Crystal; Symmetry; Functional; Remark; Mixing enthalpy with respect to Pm Cd₃Zn₃S₂Se₄ and Pm Cd₃Zn₃S₂Te₄ [meV atom⁻¹]
Cd₃Zn₃S₂TeSe₃; Pm, No. 6; HSE06; doubtful: it includes the strain energy of another functional's geometry; -8.211